With r2SCAN meta-GGA, we obtain for PdSrBr6 [R-3, no. 148] a bulk modulus B0 of 24 GPa.
Calculations on Pb3Si5C6Ge2 [P3m1, no. 156] (in the Sn3Si5C6Ge2 lattice) with r2SCAN+rVV10 yield an average nearest-neighbor distance of 2.020 angstrom and an average first-shell bond length around the Pb site of 2.180 angstrom.
With MACE-MPA-0 (machine-learned potential), we obtain for Ni5Mn2Si [Pbam, no. 55] a V/N of 11.6 Å^3/atom.
With DFT-LDA, we obtain for CSe2 (carbon diselenide) [P63/mmc, no. 194] a V/N of 15.1 Å^3/atom.
Calculations on AlNaSiTe4 [I-4, no. 82] with rSCAN yield a V/N of 35.2 Å^3/atom.
Calculations on USbBi [P4/nmm] (+3.6% biaxial strain in the (001) plane, other dimensions held) with HSE06 hybrid DFT yield an average DOS within approximately ±0.4 eV of the Fermi level of 0.396 states/eV per atom and a highest spin magnetic moment among all atomic sites of 2.138 μ_B.
Calculations on AgLuS2 [R-3m] with DFT (PBEsol) yield a ΔEf of -1.28 eV per atom.
Calculations on kesterite Cu2CdGeSe4 [I-4] with DFT (PBEsol) yield a V/N of 22.7 Å^3/atom.
Calculations on CaB6 (calcium hexaboride) [Pm-3m, no. 221] with r2SCAN meta-GGA yield a cell length a of 4.137 angstrom, a D_calc of 2.461 g/cm3 and an average nearest-neighbor distance of 1.867 angstrom. When it is measured, a = 4.153 Å (CaB6 type) and the density is 2.43 g/cm³ (D2_1).
With HSE06 hybrid DFT, we obtain for Nb2Mo2CN2 [Imm2] a V/N of 11.3 Å^3/atom.
With DFT (PBEsol), we obtain for Pb7CdBa2 [P-4m2, no. 115] a ΔEf of -0.26 eV per atom.
Calculations on Yb3K2RbS6 [C2/m, no. 12] with DFT (PBEsol) (remark: doubtful: a missing or small moment may come from starting with too little spin, or none) yield a calculated band gap of 0.00 eV.